Computed values

| Crystal | Space group | Case | Theory | Remark | Result |
|---|---|---|---|---|---|
| wurtzite AlN | P63mc | K on Al's site, net spin 0 μB at charge 0 and 1 μB at charge -1 | HISS | the spin is unsure; may be a broken-symmetry spin state; such values missed their lab check | relaxation energy (charge 0, from the geometry of charge -1) 0.95 eV; Huang Rhys factor (charge 0, from the geometry of charge -1) 20; effective phonon energy (charge 0, along the 0/-1 configuration coordinate) 42 meV; relaxation energy (charge -1, from the geometry of charge 0) 0.97 eV; Huang Rhys factor (charge -1, from the geometry of charge 0) 19; effective phonon energy (charge -1, along the 0/-1 configuration coordinate) 45 meV |
| zinc-blende SiGe | F-43m | (B_{Ge} + V_{Ge}) complex, alloy with ordered site occupancy, spin-only moment 0 μ_B at charge state -1, 1 μ_B at charge state -2, higher-energy metastable configuration at charge state -1 | HISS | the same atoms are lower as another defect; the spin is unsure; the pair isn't bound at some charges; such values missed their lab check | relaxation energy (charge -1, from the geometry of charge -2) 0.23 eV; Huang Rhys factor (charge -1, from the geometry of charge -2) 9.2; effective phonon energy (charge -1, along the -1/-2 configuration coordinate) 25 meV; relaxation energy (charge -2, from the geometry of charge -1) 0.19 eV; Huang Rhys factor (charge -2, from the geometry of charge -1) 7.4; effective phonon energy (charge -2, along the -1/-2 configuration coordinate) 25 meV |
| rutile TiO₂ | - | Hg_{Ti} defect, net spin moment: 1 μB for charge -1, 0 μB for charge -2 | DD-r2SCAN | one charge is never the lowest (negative U); depends on the cell's size; such values missed their lab check | relaxation energy (charge -1, from the geometry of charge -2) 0.82 eV; Huang Rhys factor (charge -1, from the geometry of charge -2) 21; effective phonon energy (charge -1, along the -1/-2 configuration coordinate) 30 meV; relaxation energy (charge -2, from the geometry of charge -1) 0.90 eV; Huang Rhys factor (charge -2, from the geometry of charge -1) 24; effective phonon energy (charge -2, along the -1/-2 configuration coordinate) 30 meV |
| hexagonal La₂O₃ | - | Si_{La} defect, net spin moment: 0 μB for charge +1, 1 μB for charge 0 | DD-r2SCAN | one charge is never the lowest (negative U); depends on the cell's size; such values missed their lab check | relaxation energy (charge +1, from the geometry of charge 0) 1.11 eV; Huang Rhys factor (charge +1, from the geometry of charge 0) 36; effective phonon energy (charge +1, along the +1/0 configuration coordinate) 26 meV; effective phonon energy (charge 0, along the +1/0 configuration coordinate) 26 meV |
| zircon-type ZrSiO₄ | - | V_{Zr} defect, total magnetization (μB): 0 for q = 0, 1 for q = -1, metastable minimum for q = -1 | HSE06 | a lower electronic state was found; one charge is never the lowest (negative U); such values missed their lab check | relaxation energy (charge 0, from the geometry of charge -1) 2.21 eV; Huang Rhys factor (charge 0, from the geometry of charge -1) 34; effective phonon energy (charge 0, along the 0/-1 configuration coordinate) 62 meV; relaxation energy (charge -1, from the geometry of charge 0) 3.85 eV; Huang Rhys factor (charge -1, from the geometry of charge 0) 98; effective phonon energy (charge -1, along the 0/-1 configuration coordinate) 37 meV |
| diamond-cubic Ge | Fd-3m | Bi on Ge's site next to P on Ge's site, net spin 1 μB at charge +1 and 0 μB at charge 0 | HISS | one charge is never the lowest (negative U); it has rearranged away from the named sites; such values missed their lab check | relaxation energy (charge +1, from the geometry of charge 0) 0.68 eV; relaxation energy (charge 0, from the geometry of charge +1) 0.42 eV |
| zinc-blende GaAs | - | (V_{Ga} + Hᵢ) complex, net spin moment: 1 μB for charge -1, 0 μB for charge -2 | r2SCAN | such values missed their lab check | relaxation energy (charge -1, from the geometry of charge -2) 0.07 eV; Huang Rhys factor (charge -1, from the geometry of charge -2) 5.4; effective phonon energy (charge -1, along the -1/-2 configuration coordinate) 12 meV; relaxation energy (charge -2, from the geometry of charge -1) 0.10 eV; Huang Rhys factor (charge -2, from the geometry of charge -1) 6.6; effective phonon energy (charge -2, along the -1/-2 configuration coordinate) 14 meV |
| wurtzite GaN | P6₃mc | (B_{Ga} + Li_{Ga}) complex, net spin moment: 0 μB for charge 0, 1 μB for charge -1 | HISS | the same atoms are lower as another defect; a lower electronic state was found; from an extrapolated curve; such values missed their lab check | relaxation energy (charge -1, from the geometry of charge 0) 4.06 eV |
| cubic ZnS | - | N_{S} defect, net spin moment: 0 μB for charge +1, 1 μB for charge 0 | r2SCAN | it has rearranged away from the named sites; one charge would lose its carrier to a band; from an extrapolated curve; such values missed their lab check | relaxation energy (charge +1, from the geometry of charge 0) 0.41 eV |
| HfZrO₄ | Pc | (Sc_{Hf} + V_{O}) complex, at an O site coordinated by 2 Hf and 2 Zr (mean distance 2.19 Å), magnetic moment 0 μB in charge state -1 and 1 μB in charge state -2 | HSE06 | the pair isn't bound at some charges; such values missed their lab check | relaxation energy (charge -1, from the geometry of charge -2) 0.81 eV; Huang Rhys factor (charge -1, from the geometry of charge -2) 19; effective phonon energy (charge -1, along the -1/-2 configuration coordinate) 33 meV; effective phonon energy (charge -2, along the -1/-2 configuration coordinate) 32 meV |
| Si-I | - | (Pt_{Si} + Siᵢ) complex, net spin moment: 1 μB for charge +1, 0 μB for charge 0 | HSE06 | it has rearranged away from the named sites; from an extrapolated curve; such values missed their lab check | relaxation energy (charge +1, from the geometry of charge 0) 0.10 eV; Huang Rhys factor (charge +1, from the geometry of charge 0) 3.9 |
| HfSiO4 | I41/amd | Sb on Hf's site, net spin 0 μB at charge +1 and 1 μB at charge 0 | r2SCAN | one charge is never the lowest (negative U); such values missed their lab check | relaxation energy (charge +1, from the geometry of charge 0) 1.19 eV; Huang Rhys factor (charge +1, from the geometry of charge 0) 20; effective phonon energy (charge +1, along the +1/0 configuration coordinate) 52 meV; relaxation energy (charge 0, from the geometry of charge +1) 1.30 eV; Huang Rhys factor (charge 0, from the geometry of charge +1) 23; effective phonon energy (charge 0, along the +1/0 configuration coordinate) 51 meV |
| 4H-SiC | - | (Al_{Si} + V_{Si}) complex, on a hexagonal Si lattice site and a quasi-cubic Si lattice site, respectively, total spin moment 3 μB in the -2 charge state and 2 μB in the -3 charge state | HISS | the spin is unsure; the pair isn't bound at some charges; such values missed their lab check | relaxation energy (charge -2, from the geometry of charge -3) 0.40 eV; Huang Rhys factor (charge -2, from the geometry of charge -3) 5.9; effective phonon energy (charge -2, along the -2/-3 configuration coordinate) 61 meV; relaxation energy (charge -3, from the geometry of charge -2) 0.43 eV; Huang Rhys factor (charge -3, from the geometry of charge -2) 5.8; effective phonon energy (charge -3, along the -2/-3 configuration coordinate) 66 meV |
| alpha-quartz GeO2 | P3121 | N on O's site, net spin 1 μB at charge 0 and 0 μB at charge -1 | DD-r2SCAN | such values missed their lab check | relaxation energy (charge 0, from the geometry of charge -1) 1.19 eV; Huang Rhys factor (charge 0, from the geometry of charge -1) 31; effective phonon energy (charge 0, along the 0/-1 configuration coordinate) 32 meV; relaxation energy (charge -1, from the geometry of charge 0) 1.22 eV; Huang Rhys factor (charge -1, from the geometry of charge 0) 30; effective phonon energy (charge -1, along the 0/-1 configuration coordinate) 35 meV |
| α-Al2O3 | R-3c | Ag on Al's site, net spin 1 μB at charge +1 and 2 μB at charge 0 | HSE06 | such values missed their lab check | relaxation energy (charge +1, from the geometry of charge 0) 1.01 eV; Huang Rhys factor (charge +1, from the geometry of charge 0) 15; effective phonon energy (charge +1, along the +1/0 configuration coordinate) 57 meV; relaxation energy (charge 0, from the geometry of charge +1) 1.16 eV; Huang Rhys factor (charge 0, from the geometry of charge +1) 17; effective phonon energy (charge 0, along the +1/0 configuration coordinate) 58 meV |
| monoclinic HfO2 | P21/c | interstitial H next to interstitial O, net spin 1 μB at charge 0 and 0 μB at charge -1 | HISS | one charge is never the lowest (negative U); such values missed their lab check | relaxation energy (charge 0, from the geometry of charge -1) 1.63 eV; Huang Rhys factor (charge 0, from the geometry of charge -1) 47; effective phonon energy (charge 0, along the 0/-1 configuration coordinate) 31 meV; relaxation energy (charge -1, from the geometry of charge 0) 1.85 eV; Huang Rhys factor (charge -1, from the geometry of charge 0) 53; effective phonon energy (charge -1, along the 0/-1 configuration coordinate) 32 meV |